{"compound": "monoclinic IrSbS", "space_group": "P2_1/c", "method": "r²SCAN", "bulk modulus B [GPa]": 148}